With HSE06 + spin-orbit coupling, we obtain for Al$_{3}$C$_{3}$Sc (space group P6$_{3}$/mmc) an intrinsic Seebeck coefficient along the a axis at 600 K of -509 μV/K, an intrinsic Seebeck coefficient along the a axis at 900 K of -381 μV/K, an intrinsic Seebeck coefficient along the c axis at 600 K of 477 μV/K and an intrinsic Seebeck coefficient along the c axis at 900 K of 337 μV/K.

With r²SCAN + spin-orbit coupling, we obtain for free carriers (electrons) in CuLaSe$_{2}$ (space group P2$_{1}$/c) a peak τ-scaled power factor σS²/τ at 300 K under the constraint abs(S) ≥ 100 μV K⁻¹ of 3.1 ×10¹⁰ W/(m K² s) and a peak τ-scaled power factor σS²/τ at 600 K under the constraint abs(S) ≥ 100 μV K⁻¹ of 15 ×10¹⁰ W/(m K² s).

With DFT (r2SCAN), we obtain for AsBSi$_{2}$ (space group I-42d) an average on-site force constant of Si of 242 N/m, an average on-site force constant of B of 262 N/m and an average on-site force constant of As of 228 N/m.

Calculations on rocksalt indium mononitride with HSE06 + spin-orbit coupling yield an undoped Seebeck coefficient at 600 K in the density-of-states scattering model of -672 μV/K and an undoped Seebeck coefficient at 900 K in the density-of-states scattering model of -413 μV/K.